First-principles data

Calculations on the gas-phase reaction Hf(MeCp)(OiPr)3 → Hf(MeCp)(OH)(OiPr)2 + propene with transition-state theory on ωB97M-V//PBE0-D3(BJ) (remark: not checked against measurements) yield a log10 of the high-pressure rate constant in s⁻¹ (200 °C) of -15.6, a log10 of the high-pressure rate constant in s⁻¹ (300 °C) of -10.4 and a log10 of the high-pressure rate constant in s⁻¹ (400 °C) of -6.8. Calculations on the gas-phase reaction SiCl3(OtBu) → SiCl3(OH) + Me2C=CH2 with transition-state theory on PBE0-D3(BJ) (remark: not checked against measurements) yield a log10 of the high-pressure rate constant in s⁻¹ (200 °C) of -6.6, a log10 of the high-pressure rate constant in s⁻¹ (300 °C) of -3.0 and a log10 of the high-pressure rate constant in s⁻¹ (400 °C) of -0.5. With transition-state theory on r2SCAN-D4//PBE0-D3(BJ), we obtain for the gas-phase reaction NbHF4 → NbF3 + HF (remark: not checked against measurements; the saddle lies below the separated products; a ground state's spin is unsure; the products need a change of spin) a log10 of the high-pressure rate constant in s⁻¹ (200 °C) of -12.8, a log10 of the high-pressure rate constant in s⁻¹ (300 °C) of -8.2 and a log10 of the high-pressure rate constant in s⁻¹ (400 °C) of -4.9. With transition-state theory on PBE0-D3(BJ), we obtain for the gas-phase reaction ZnCl(OiPr) → ZnHCl + Me2CO (remark: not checked against measurements) a log10 of the high-pressure rate constant in s⁻¹ (200 °C) of -1.4, a log10 of the high-pressure rate constant in s⁻¹ (300 °C) of 1.2 and a log10 of the high-pressure rate constant in s⁻¹ (400 °C) of 3.0. Calculations on the gas-phase reaction Ti(NHEt)(NMe2)3 → TiH(NMe2)3 + HN=CHMe with transition-state theory on r2SCAN-D4//PBE0-D3(BJ) (remark: not checked against measurements; the saddle lies below the separated products) yield a log10 of the high-pressure rate constant in s⁻¹ (200 °C) of -7.8, a log10 of the high-pressure rate constant in s⁻¹ (300 °C) of -4.2 and a log10 of the high-pressure rate constant in s⁻¹ (400 °C) of -1.6. Calculations on the gas-phase reaction Bi(vinyl)3 → BiH(vinyl)2 + C2H2 with transition-state theory on r2SCAN-D4//PBE0-D3(BJ) (remark: not checked against measurements; the program warned about an electronic state; a lower saddle may have been missed) yield a log10 of the high-pressure rate constant in s⁻¹ (200 °C) of -13.0, a log10 of the high-pressure rate constant in s⁻¹ (300 °C) of -8.1 and a log10 of the high-pressure rate constant in s⁻¹ (400 °C) of -4.7. Calculations on the gas-phase reaction BiH2(NH2) → BiH + NH3 with transition-state theory on PBE0-D3(BJ) (remark: not checked against measurements; the products need a change of spin) yield a log10 of the high-pressure rate constant in s⁻¹ (200 °C) of -3.1, a log10 of the high-pressure rate constant in s⁻¹ (300 °C) of -0.2 and a log10 of the high-pressure rate constant in s⁻¹ (400 °C) of 1.8. With transition-state theory on ωB97M(2)//PBE0-D3(BJ), we obtain for the gas-phase reaction SiH3(NHtBu) → SiH2 + tBuNH2 (remark: not checked against measurements) a log10 of the high-pressure rate constant in s⁻¹ (200 °C) of -19.1, a log10 of the high-pressure rate constant in s⁻¹ (300 °C) of -13.4 and a log10 of the high-pressure rate constant in s⁻¹ (400 °C) of -9.5. With transition-state theory on PBE0-D3(BJ), we obtain for the gas-phase reaction Zr(NMe2)3(NiPr2) → ZrH(NMe2)3 + iPrN=CMe2 (remark: not checked against measurements; the saddle lies below the separated products) a log10 of the high-pressure rate constant in s⁻¹ (200 °C) of -4.8, a log10 of the high-pressure rate constant in s⁻¹ (300 °C) of -1.6 and a log10 of the high-pressure rate constant in s⁻¹ (400 °C) of 0.6. With transition-state theory on PBE0-D3(BJ), we obtain for the gas-phase reaction InH2(SiMe3) → InH + SiHMe3 (remark: not checked against measurements) a log10 of the high-pressure rate constant in s⁻¹ (200 °C) of -1.5, a log10 of the high-pressure rate constant in s⁻¹ (300 °C) of 0.9 and a log10 of the high-pressure rate constant in s⁻¹ (400 °C) of 2.6. Calculations on the gas-phase reaction BCl2(OiPr) → BHCl2 + Me2CO with transition-state theory on r2SCAN-D4//PBE0-D3(BJ) (remark: not checked against measurements) yield a log10 of the high-pressure rate constant in s⁻¹ (200 °C) of -8.8, a log10 of the high-pressure rate constant in s⁻¹ (300 °C) of -4.9 and a log10 of the high-pressure rate constant in s⁻¹ (400 °C) of -2.2. Calculations on the gas-phase reaction TiCp(OMe)3 → TiCpH(OMe)2 + HCHO with transition-state theory on ωB97M(2)//PBE0-D3(BJ) (remark: not checked against measurements) yield a log10 of the high-pressure rate constant in s⁻¹ (200 °C) of -12.7, a log10 of the high-pressure rate constant in s⁻¹ (300 °C) of -8.2 and a log10 of the high-pressure rate constant in s⁻¹ (400 °C) of -5.1. Calculations on the gas-phase reaction AsH2(iBu) → AsH3 + Me2C=CH2 with transition-state theory on CCSD(T)//PBE0-D3(BJ) (remark: not checked against measurements) yield a log10 of the high-pressure rate constant in s⁻¹ (200 °C) of -14.9, a log10 of the high-pressure rate constant in s⁻¹ (300 °C) of -9.9 and a log10 of the high-pressure rate constant in s⁻¹ (400 °C) of -6.4. Calculations on the gas-phase reaction GeH3(nPr) → GeH2 + C3H8 with transition-state theory on PBE0-D3(BJ) (remark: not checked against measurements) yield a log10 of the high-pressure rate constant in s⁻¹ (200 °C) of -12.7, a log10 of the high-pressure rate constant in s⁻¹ (300 °C) of -8.1 and a log10 of the high-pressure rate constant in s⁻¹ (400 °C) of -4.8. Calculations on the gas-phase reaction Ru(EtCp)Et(CO)2 → Ru(EtCp)H(CO)2 + C2H4 with transition-state theory on r2SCAN-D4//PBE0-D3(BJ) (remark: not checked against measurements) yield a log10 of the high-pressure rate constant in s⁻¹ (200 °C) of -7.8, a log10 of the high-pressure rate constant in s⁻¹ (300 °C) of -4.1 and a log10 of the high-pressure rate constant in s⁻¹ (400 °C) of -1.4. Calculations on the gas-phase reaction SnCl3(NEt2) → SnCl3(NHEt) + C2H4 with transition-state theory on ωB97M-V//PBE0-D3(BJ) (remark: not checked against measurements) yield a log10 of the high-pressure rate constant in s⁻¹ (200 °C) of -18.9, a log10 of the high-pressure rate constant in s⁻¹ (300 °C) of -13.2 and a log10 of the high-pressure rate constant in s⁻¹ (400 °C) of -9.3. With transition-state theory on PBE0-D3(BJ), we obtain for the gas-phase reaction SiF3(NEtMe) → SiF3(NHMe) + C2H4 (remark: not checked against measurements) a log10 of the high-pressure rate constant in s⁻¹ (200 °C) of -20.3, a log10 of the high-pressure rate constant in s⁻¹ (300 °C) of -14.3 and a log10 of the high-pressure rate constant in s⁻¹ (400 °C) of -10.2. With transition-state theory on ωB97M-V//PBE0-D3(BJ), we obtain for the gas-phase reaction GeH3(NEtMe) → GeH2 + HNEtMe (remark: not checked against measurements) a log10 of the high-pressure rate constant in s⁻¹ (200 °C) of -10.8, a log10 of the high-pressure rate constant in s⁻¹ (300 °C) of -6.6 and a log10 of the high-pressure rate constant in s⁻¹ (400 °C) of -3.6. With transition-state theory on CCSD(T)//PBE0-D3(BJ), we obtain for the gas-phase reaction Te(OEt)2 → Te(OH)(OEt) + C2H4 (remark: not checked against measurements) a log10 of the high-pressure rate constant in s⁻¹ (200 °C) of -13.3, a log10 of the high-pressure rate constant in s⁻¹ (300 °C) of -8.4 and a log10 of the high-pressure rate constant in s⁻¹ (400 °C) of -5.0. Calculations on the gas-phase reaction Ti(iBu)Cl3 → TiHCl3 + Me2C=CH2 with transition-state theory on PBE0-D3(BJ) (remark: not checked against measurements; the saddle lies below the separated products) yield a log10 of the high-pressure rate constant in s⁻¹ (200 °C) of 0.1, a log10 of the high-pressure rate constant in s⁻¹ (300 °C) of 2.4 and a log10 of the high-pressure rate constant in s⁻¹ (400 °C) of 4.0. With transition-state theory on ωB97M(2)//PBE0-D3(BJ), we obtain for the gas-phase reaction BMe2(tBu) → BHMe2 + Me2C=CH2 (remark: not checked against measurements) a log10 of the high-pressure rate constant in s⁻¹ (200 °C) of -3.7, a log10 of the high-pressure rate constant in s⁻¹ (300 °C) of -1.0 and a log10 of the high-pressure rate constant in s⁻¹ (400 °C) of 0.9. Calculations on the gas-phase reaction Si(vinyl)(NMe2)3 → SiH(NMe2)3 + C2H2 with transition-state theory on ωB97M-V//PBE0-D3(BJ) (remark: not checked against measurements) yield a log10 of the high-pressure rate constant in s⁻¹ (200 °C) of -27.0, a log10 of the high-pressure rate constant in s⁻¹ (300 °C) of -19.9 and a log10 of the high-pressure rate constant in s⁻¹ (400 °C) of -14.9. Calculations on the gas-phase reaction SiMe3(NHiPr) → SiHMe3 + HN=CMe2 with transition-state theory on PBE0-D3(BJ) (remark: not checked against measurements) yield a log10 of the high-pressure rate constant in s⁻¹ (200 °C) of -21.5, a log10 of the high-pressure rate constant in s⁻¹ (300 °C) of -15.5 and a log10 of the high-pressure rate constant in s⁻¹ (400 °C) of -11.3. Calculations on the gas-phase reaction AlMe2Et → AlHMe2 + C2H4 with transition-state theory on ωB97M-V//PBE0-D3(BJ) (remark: not checked against measurements) yield a log10 of the high-pressure rate constant in s⁻¹ (200 °C) of -3.0, a log10 of the high-pressure rate constant in s⁻¹ (300 °C) of -0.4 and a log10 of the high-pressure rate constant in s⁻¹ (400 °C) of 1.5. Calculations on the gas-phase reaction WO2HBr → WO2 + HBr with transition-state theory on CCSD(T)//PBE0-D3(BJ) (remark: not checked against measurements; the saddle lies below the separated products) yield a log10 of the high-pressure rate constant in s⁻¹ (200 °C) of -22.5, a log10 of the high-pressure rate constant in s⁻¹ (300 °C) of -15.7 and a log10 of the high-pressure rate constant in s⁻¹ (400 °C) of -10.9. With transition-state theory on CCSD(T)//PBE0-D3(BJ), we obtain for the gas-phase reaction InH2F → InH + HF (remark: not checked against measurements) a log10 of the high-pressure rate constant in s⁻¹ (200 °C) of -6.3, a log10 of the high-pressure rate constant in s⁻¹ (300 °C) of -2.8 and a log10 of the high-pressure rate constant in s⁻¹ (400 °C) of -0.4. With transition-state theory on ωB97M(2)//PBE0-D3(BJ), we obtain for the gas-phase reaction BH2(NHMe) → BH + MeNH2 (remark: not checked against measurements; the saddle lies below the separated products; the program warned about an electronic state) a log10 of the high-pressure rate constant in s⁻¹ (200 °C) of -38.8, a log10 of the high-pressure rate constant in s⁻¹ (300 °C) of -29.0 and a log10 of the high-pressure rate constant in s⁻¹ (400 °C) of -22.1. With transition-state theory on ωB97M(2)//PBE0-D3(BJ), we obtain for the gas-phase reaction Hf(OtBu)4 → Hf(OH)(OtBu)3 + Me2C=CH2 (remark: not checked against measurements) a log10 of the high-pressure rate constant in s⁻¹ (200 °C) of -15.9, a log10 of the high-pressure rate constant in s⁻¹ (300 °C) of -10.9 and a log10 of the high-pressure rate constant in s⁻¹ (400 °C) of -7.4. Calculations on the gas-phase reaction PH2(NHtBu) → PH + tBuNH2 with transition-state theory on ωB97M(2)//PBE0-D3(BJ) (remark: not checked against measurements; the products need a change of spin) yield a log10 of the high-pressure rate constant in s⁻¹ (200 °C) of -12.3, a log10 of the high-pressure rate constant in s⁻¹ (300 °C) of -7.8 and a log10 of the high-pressure rate constant in s⁻¹ (400 °C) of -4.7. With transition-state theory on CCSD(T)//PBE0-D3(BJ), we obtain for the gas-phase reaction GaCl2(NHMe) → GaHCl2 + HN=CH2 (remark: not checked against measurements) a log10 of the high-pressure rate constant in s⁻¹ (200 °C) of -8.1, a log10 of the high-pressure rate constant in s⁻¹ (300 °C) of -4.4 and a log10 of the high-pressure rate constant in s⁻¹ (400 °C) of -1.8. Calculations on the gas-phase reaction SeH(NHtBu) → Se + tBuNH2 with transition-state theory on ωB97M-V//PBE0-D3(BJ) (remark: not checked against measurements; the products need a change of spin) yield a log10 of the high-pressure rate constant in s⁻¹ (200 °C) of -3.1, a log10 of the high-pressure rate constant in s⁻¹ (300 °C) of -0.2 and a log10 of the high-pressure rate constant in s⁻¹ (400 °C) of 1.8. With transition-state theory on CCSD(T)//ωB97M-V, we obtain for the gas-phase reaction BEt3 → BHEt2 + C2H4 (remark: not checked against measurements) a log10 of the high-pressure rate constant in s⁻¹ (200 °C) of -3.5, a log10 of the high-pressure rate constant in s⁻¹ (300 °C) of -0.6 and a log10 of the high-pressure rate constant in s⁻¹ (400 °C) of 1.4.